| Crystal | System | Functional | Remark | Initial-state O 1s core-level binding energy shift relative to the O average in the defect-free film [eV] | Initial-state O 1s core-level binding energy shift relative to the same atom in the defect-free structure [eV] |
|---|---|---|---|---|---|
| a-InGaZnO4 at a low density of 5.24 g/cm³ | O atom (bonded to 2 In and 1 Ga; 3.93 Å from the defect) at an O vacancy (charge +2; the missing O was bonded to 2 Ga and 1 Zn; nearest metals Zn at 2.3 Å, Ga at 2.5 Å, Ga at 2.7 Å, In at 3.3 Å and Ga at 3.8 Å) | r2SCAN | not checked against measurements; a learned potential made the glass; includes a lasting rearrangement of the glass; without the cell's charged background, about 0.2 eV higher per unit of positive charge; with the core hole its sign may differ | 0.01 | 0.02 |